intermediate in the aqueous cleavage of the Si-O bond of SiF3-OSi(OH)F2 (a cluster model of SiO2) by acid hydrolysis with H3O⁺, 3 further explicit waters, etchant at 1 mol/L, associative path; at this point: adduct
functional: B3LYP-D4/C-PCM
internuclear distance of the scissile Si–O bond to the leaving group: 1.643 Å

interstitial H in amorphous In2O3
functional: DD-PBE0
remark: a learned potential made the glass; not checked against measurements
standard deviation over sites of the (+1/-1) transition level (only hydride configurations counted for charge -1): 0.17 eV

O vacancy with added NH near the a-HfO2/a-InGa3Zn2O8 interface, z = 0.2 Å into amorphous HfO2, with z = 0 at interface 1
functional: DFT (r2SCAN)
remark: one site in one model; not checked against measurements
BE relative to a free NH radical (positive = bound), charge state 0 initial and final: 4.97 eV

diamond cubic silicon, defect pair of a platinum substitutional and a gallium substitutional, total magnetization (μB): 0 for q = +1, 1 for q = 0
functional: HISS
remark: such values missed their lab check
relaxation energy in charge state +1, from the equilibrium geometry of charge state 0: 0.17 eV
Huang–Rhys factor S for relaxation in charge state +1 from the geometry of charge state 0: 12
effective mode energy in charge state +1, one-dimensional +1/0 configuration coordinate: 14 meV
relaxation energy in charge state 0, from the equilibrium geometry of charge state +1: 0.17 eV
Huang–Rhys factor S for relaxation in charge state 0 from the geometry of charge state +1: 12
effective mode energy in charge state 0, one-dimensional +1/0 configuration coordinate: 14 meV

reaction AlH(Me-amd)* → Al(Me-amd)* + H* on Al/Ir-terminated IrAl(110), Me-amd: N,N'-dimethylacetamidinate
functional: harmonic transition-state theory on r²SCAN+rVV10//rev-vdW-DF2
remark: the same calculation in rev-vdW-DF2 missed its lab check on barriers
common logarithm of the rate constant of the back reaction in s⁻¹ per site, at 300 °C and unit coverages: 11.4

TlPt5P (space group P4/mmm), r2SCAN-optimized geometry
functional: r²SCAN + SOC + Boltzmann transport with a constant relaxation time
remark: the same calculation in r2SCAN missed its lab check on Hall coefficients for a constant mean free path; a component's sign depends on the scattering that is assumed
295 K ordinary Hall coeff. (low field, B along a, − for electrons, + for holes): 5.77 ×10⁻¹⁰ m³/C
ordinary weak-field Hall coefficient at 295 K with the field along the c axis (negative for electron-like carriers): 4.54 ×10⁻¹⁰ m³/C
ordinary Hall coefficient R_0 in the weak-field limit at 295 K, averaged over directions (negative for electron-like carriers): 5.36 ×10⁻¹⁰ m³/C

α-cristobalite SiO2(101) with 4.9 single silanols per nm², O atom (in Cl2HHfO2; bonded to O and Hf; accepting an H bond from O) of the adsorbed product of the step O-HfCl3* + H2O2 → O-HfCl2(OOH)* + HCl (earlier: HfCl4 binds at O-H and loses Cl as HCl), coverage 0.61 per nm²
functional: HSE06 ΔSCF on r²SCAN+rVV10 geometries
remark: not checked against measurements; the product may have lower forms; less sure, as electrons probably drifted into a level that the hole pulls down
O 1s CLS vs. gaseous H2O2 (O site bonded to H and O): -1.62 eV

H_i near the SiO2/Si0.75Ge0.25(001) interface, Si0.75Ge0.25 strained to Si, amorphous SiO2 layer, 0.4 Å away from interface 1, bonded to 1 silicon atom(s) when the charge is +1 and 1 when it is -1
functional: hybrid DFT (HSE06)
remark: one site in one model
total spin moment in charge state -1: 0.00 μB
d_min of the H atom (bond to Si, q = -1): 1.483 Å
intrinsic atomic orbital (IAO) partial charge of H in charge state -1: -0.16 e

aqueous-phase scission of the silicon–germanium bond in Si(GeH3)2F-GeH3 (a molecular model for SiGe) by HF, associative attack at 1 molar etchant, with 3 more water molecules included explicitly
functional: ωB97M-V/SMD//B3LYP-D4
remark: this method missed its lab check
electronic energy of the reactant complex relative to the isolated reactants: -29.6 kJ mol⁻¹
electronic energy ΔE of transition state 1 (2 hydrogen transfers and Si–F bond formation) referenced to the free reactants: -16.4 kJ mol⁻¹
electronic energy of the adduct intermediate relative to the separated reactants: -23.7 kJ mol⁻¹
ΔE(TS2, Si–Ge cleavage + H transfer) vs. separated reactants: 28.0 kJ mol⁻¹
electronic energy of the product complex relative to the isolated reactants: -106.8 kJ mol⁻¹

the gas-phase dissociative electron attachment e⁻ + IrF2 → IrF + F⁻
functional: ωB97M-V//ωB97X-D3(BJ)
remark: not checked against measurements
minimum energy thermochemically required for the reaction at 0 K: 1.58 eV

polar Pca2₁ phase of Hf0.5Zr0.5O2 with 6.25 cat.% Si, film constrained in plane to the (001) net of the polar phase, biaxially strained by -1%, own lowest-energy orientation, alloy modeled by one Hf15Zr15Si2O64 SQS
functional: DFT (r2SCAN)
remark: not checked against measurements
calculated electronic band gap (counting any defect levels): 4.6 eV

amorphous In-Ga-Zn oxide (In:Ga:Zn = 1:4:1), In atom (neighbours O at 2.03, 2.12, 2.24 and 2.25 Å; nearest metal Ga at 3.11 Å; 1.9 Å from the defect) at an O vacancy (charge +1; the missing O was bonded to 1 In and 1 Ga; nearest metals Ga at 1.9 Å, In at 1.9 Å, Ga at 2.7 Å, Zn at 3.0 Å and Ga at 3.6 Å)
functional: DFT (r2SCAN)
remark: not checked against measurements; a learned potential made the glass; this method's Ga and In couplings were 30 to 70% too small in two measured radicals; the isotropic part lacks core polarization; this form is never the stable one in HSE06
Fermi contact term for ¹¹⁵In: 1690 MHz
principal value of A(¹¹⁵In) with the smallest magnitude: 1629 MHz
principal hyperfine parameter A_ii of ¹¹⁵In (second largest in magnitude): 1632 MHz
¹¹⁵In A-tensor principal value (largest by absolute value): 1808 MHz

adsorbate-free Si(001)-(2×1) strained biaxially by −3.0% in the surface plane, reaction Ge (second layer) + Si (top layer) → Ge (top layer) + Si (second layer) (direct exchange between the top two layers; the two bonded atoms swap places directly, with no adatom or vacancy to help), A = 2.22 nm² per surface cell
functional: transition-state theory on r²SCAN+rVV10
remark: not checked against measurements; a bare dimer is flat rather than buckled in some state
log10 of the rate constant in s⁻¹ at 400 °C: 3.1
log10 of the rate constant in s⁻¹ at 600 °C: 5.5
log10 of the rate constant in s⁻¹ at 800 °C: 7.1
log10 of the rate constant in s⁻¹ at 1000 °C: 8.1

polar Pca2_1 HfO2(001) slab between the Ta faces of two TaN(111) electrodes shorted together, 8 cation planes thick, rock-salt TaN strained to fit the film, abrupt single-domain model, polarization counted from cubic fluorite, at the interface that the polarization points toward
functional: r²SCAN+rVV10
remark: not checked against measurements; an electrode reconstructed
d_int (last cation plane of the film to first plane of the electrode): 2.55 Å
vertical buckling in the electrode's terminating layer at the interface: 0.34 Å
areal Bader charge density of the nearer half of the electrode: 1.31 e/nm²
⟨q_Bader⟩ of the film's outermost O atoms: -1.33 e
greatest out-of-plane protrusion of the film's O atoms past its interfacial cation layer: 1.22 Å

hexagonal lanthanum oxide (space group P-3m1), argon interstitial defect
functional: hybrid DFT (HSE06)
remark: the guest may have taken a host atom's site
shortest Ar–O separation, defect charge +2: 2.55 Å

Si substituting for Ti at the coincidence interface of C54 TiSi2(001) with Si-terminated 3C-SiC(111), antisite density one per 0.59 nm², 3:7 coincidence cell, 10.7° rotation, SiC strained by 1.6% and 1%, cell setting with a shortest and c longest
functional: DFT-PBEsol
remark: the same calculation in r2SCAN missed its lab check; an idealized interface, with no sites tried inside the SiC
Rice–Wang ΔW_sep per antisite atom (TiSi2 fracture surface, < 0 embrittling): -0.59 eV

baddeleyite-type (P21/c) HfO2 with 1.56% of O sites left empty and no charge compensation of the vacancies, coherent with the polar phase's (111) plane at 0% biaxial strain, in its own energetically preferred orientation, Hf32O63 simulation cell
functional: DFT (LDA)
remark: not checked against measurements; the monoclinic phase is strongly distorted
average low-frequency dielectric constant at constant strain: 22.1
static permittivity normal to the film at fixed strain, with its long axis at about 55° to the film's normal, its twofold axis at about 55° to the film's normal and the normal within its acute angle: 19.4
mean electronic dielectric constant: 5.14
lowest principal static dielectric constant at constant strain: 15.2
middle eigenvalue of the static dielectric tensor at fixed strain: 21.0
largest principal static dielectric constant at fixed strain: 30.2

one B atom filling a monovacancy 1.8 Å beneath the Ir(100) surface, boron relaxes away from the ideal site
functional: r²SCAN+rVV10 on rescaled rev-vdW-DF2 geometries
remark: the same calculation in rev-vdW-DF2 missed its lab check on pure metals; the real surface reconstructs, unlike this one
substitution energy of B for Ir (B referenced to gas-phase BH3 minus 3/2 H2, Ir to solid Ir): -1.16 eV
energy of segregation from the corresponding site 3.8 Å deep to this site (negative if favorable): -1.81 eV

4H-SiC (space group P63mc), O on C's site next to S on C's site, 4H polytype, charge +2, C1 symmetry, atom: the defect's O, with 3 Si as neighbours
functional: DFT (r2SCAN)
largest principal self-force constant with all other atoms frozen: 22.5 eV/Å²
middle eigenvalue of the on-site force-constant matrix with all other atoms held fixed: 12.0 eV/Å²
on-site force constant along the softest direction (all other atoms fixed): 6.78 eV/Å²

a single Ru adatom on TiN(111), with a full layer of NH in the places of the next N, unreacted with the surface
functional: RPBE
remark: the same calculation in r2SCAN+rVV10 missed its lab check; an idealized termination
binding energy relative to the free atom (positive = bound): 2.47 eV

amorphous HfO2 with 6.7 OH per nm², reaction O-[C4H12NSi]* + HfCpCl3 → O-Hf(C5H5)Cl2* + [C4H12NSi]Cl (HfCpCl3 = trichloro(cyclopentadienyl)hafnium) at a full inhibitor layer of bis(dimethylamino)dimethylsilane (bound by SiMe2(NMe2)2 + H* → SiC4H12N* + C2H7N; 1.7 per nm²), 1.19 nm² cell
functional: rev-vdW-DF2//r²SCAN+rVV10
remark: not checked against measurements; an unconfirmed saddle; one patch of a glass that a learned potential made
transition-state energy referenced to the reactants at infinite separation: 1.55 eV
activation energy E_a referenced to the adsorbed state: 2.04 eV

fluorinated α-Al2O3(0001), with 15.3 bridging F per nm², band of the skeletal bend at Al bonded to three F and three O (mixed with the symmetric Al-F stretch of F bonded to two Al; motion of the slab's own bonds; one mode per cell), in-plane cell area of 1.4 nm²
functional: DFT-PBEsol
remark: not checked against measurements; less sure, as it couples to atoms that were held
integrated IR absorption intensity per cell, polarised along the surface normal: 660 km/mol

cubic yttrium oxide (space group Ia-3), tungsten interstitial defect, dopant-favourable growth limit, μ_W − μ_W(elemental) = 0 eV
functional: r²SCAN with HSE06 band edges
remark: a lower state may be missing; an unsure finite-size correction; not checked against measurements
ΔE_f(q = +6) with the Fermi energy at the VBM: -9.39 eV
ΔE_f(q = +5) with the Fermi energy at the VBM: -7.89 eV
ΔE_f(q = +4) with the Fermi energy at the VBM: -6.03 eV
ΔE_f(q = +3) with the Fermi energy at the VBM: -4.12 eV
midgap formation energy: 4.36 eV

melt-quenched amorphous InGaZnO4 (quench rate 270 K/ps), In atom (bonded to 5 O; 2.84 Å from the defect) at interstitial H (charge +1; as a hydroxyl; nearest metals Ga at 2.4 Å, Ga at 2.6 Å, In at 2.7 Å, In at 2.8 Å and Ga at 2.9 Å)
functional: DFT (r2SCAN)
remark: such values missed their lab check, which had only other elements; a learned potential made the glass
¹¹⁵In C_Q: 265 MHz
η_Q: 0.62